With PBE+D3(BJ), we obtain for germanium difluoride in Pnma (+1.5% biaxial strain in the (001) plane) a total energy per atom referenced to zero strain of 0.575 meV per atom and a mean in-plane stress σ∥ (positive = tensile) of 0.535 GPa.
Calculations on SnPtS4 in P3m1 (+1.6% biaxial strain in the (0001) plane) with r2SCAN+D3(BJ) yield a total energy per atom referenced to zero strain of 6.402 meV per atom and a mean in-plane stress σ∥ (positive = tensile) of 2.993 GPa.
Calculations on In2YN3 in Immm (+1.6% biaxial strain in the (001) plane, other dimensions held) with PET-OMat-S (machine-learned potential) yield a total energy per atom referenced to zero strain of 7.995 meV per atom and a mean in-plane stress σ∥ (positive = tensile) of 5.506 GPa.
With DFT (PBE), we obtain for Al3GaN4 in P-43m (+2% biaxial strain in the (001) plane, other dimensions held) a total energy per atom referenced to zero strain of 10.75 meV per atom and a mean in-plane stress σ∥ (positive = tensile) of 7.734 GPa.
Calculations on neodymium iridate in Fd-3m (+4.5% biaxial strain in the (001) plane) with SevenNet-l3i5 (machine-learned potential) yield a total energy per atom referenced to zero strain of 42.53 meV per atom and a mean in-plane stress σ∥ (positive = tensile) of 11.48 GPa.
Calculations on Sn3S4Se2 in P3m1 (+3.6% biaxial strain in the (0001) plane) with MACE-MPA-0+D3(BJ) (machine-learned potential) yield a total energy per atom referenced to zero strain of 25.46 meV per atom and a mean in-plane stress σ∥ (positive = tensile) of 4.431 GPa.
With MACE-MPA-0 (machine-learned potential), we obtain for BaMnO3 in P63cm (-0.5% uniaxial strain along [0001]) a total energy per atom referenced to zero strain of 0.245 meV per atom and a uniaxial tensile stress (negative in compression) of -1.077 GPa.
With PET-OMAD-S (machine-learned potential), we obtain for Sc7InN8 in P2/m (-2.4% uniaxial strain along [001]) a total energy per atom referenced to zero strain of 7.607 meV per atom and a uniaxial tensile stress (negative in compression) of -8.862 GPa.
Calculations on CdCaO2 in P4/mmm (+1.2% biaxial strain in the (001) plane) with PET-OMAD-S (machine-learned potential) yield a total energy per atom referenced to zero strain of 2.701 meV per atom and a mean in-plane stress σ∥ (positive = tensile) of 2.651 GPa.
With PET-MAD-S 1.6 (machine-learned potential), we obtain for SnPSe3 in P21/c (-1% uniaxial strain along [100]) a total energy per atom referenced to zero strain of 0.385 meV per atom and a uniaxial tensile stress (negative in compression) of -0.465 GPa.
Calculations on 8H-zinc sulfide (+1.5% uniaxial strain along [0001], other dimensions held) with SevenNet-0 (machine-learned potential) yield a total energy per atom referenced to zero strain of 1.763 meV per atom and a uniaxial tensile stress (negative in compression) of 1.845 GPa.
With r2SCAN meta-GGA, we obtain for TiHfSr3O7 in I4mm (-2.4% biaxial strain in the (001) plane) a total energy per atom referenced to zero strain of 18.02 meV per atom and a mean in-plane stress σ∥ (positive = tensile) of -8.915 GPa.
With DFT (PBE), we obtain for Sn2GeSi in C2/m (+3% biaxial strain in the (100) plane) a total energy per atom referenced to zero strain of 17.31 meV per atom and a mean in-plane stress σ∥ (positive = tensile) of 3.058 GPa.
Calculations on hexagonal close-packed rhodium (+2.4% uniaxial strain along [11-20]) with MEAM (force field) yield a total energy per atom referenced to zero strain of 9.563 meV per atom and a uniaxial tensile stress (negative in compression) of 8.996 GPa.
Calculations on rock-salt scandium nitride (-2% biaxial strain in the (001) plane) with PET-OMat-S (machine-learned potential) yield a total energy per atom referenced to zero strain of 13.16 meV per atom and a mean in-plane stress σ∥ (positive = tensile) of -9.582 GPa.
With PET-MAD-S 1.6 (machine-learned potential), we obtain for BaB2ZrO6 in R-3 (-1% biaxial strain in the (0001) plane) a total energy per atom referenced to zero strain of 1.486 meV per atom and a mean in-plane stress σ∥ (positive = tensile) of -1.785 GPa.
With Vashishta (force field), we obtain for silica in C2/c (-1.5% biaxial strain in the (001) plane) a total energy per atom referenced to zero strain of 1.375 meV per atom and a mean in-plane stress σ∥ (positive = tensile) of -1.063 GPa.
Calculations on Ni2ThP2 in P4/nmm (+0.75% biaxial strain in the (100) plane) with SevenNet-l3i5 (machine-learned potential) yield a total energy per atom referenced to zero strain of 1.214 meV per atom and a mean in-plane stress σ∥ (positive = tensile) of 1.700 GPa.
With PET-OMat-S (machine-learned potential), we obtain for Pt6GeSi2 in P-62m (-1% biaxial strain in the (0001) plane) a total energy per atom referenced to zero strain of 1.445 meV per atom and a mean in-plane stress σ∥ (positive = tensile) of -1.572 GPa.
With SevenNet-l3i5 (machine-learned potential), we obtain for Zn4MgO5 in Cm (+2% biaxial strain in the (100) plane, other dimensions held) a total energy per atom referenced to zero strain of 8.727 meV per atom and a mean in-plane stress σ∥ (positive = tensile) of 5.436 GPa.
Calculations on B1 silver chloride (+3.38% shear strain between [110] and [001]) with DFT (PBE) yield a total energy per atom referenced to zero strain of 0.497 meV per atom and a shear stress τ of 0.212 GPa.
Calculations on Cu2AgNi in R3m (-1% uniaxial strain along [0001]) with MACE-MPA-0 (machine-learned potential) yield a total energy per atom referenced to zero strain of 0.717 meV per atom and a uniaxial tensile stress (negative in compression) of -1.720 GPa.
With PET-OMat-S (machine-learned potential), we obtain for ZrNi4Zn in F-43m (+0.8% biaxial strain in the (110) plane) a total energy per atom referenced to zero strain of 1.495 meV per atom and a mean in-plane stress σ∥ (positive = tensile) of 2.285 GPa.
With PBE+D3, we obtain for AsTe in Fm-3m (+1.6% uniaxial strain along [111]) a total energy per atom referenced to zero strain of 0.584 meV per atom and a uniaxial tensile stress (negative in compression) of 0.668 GPa.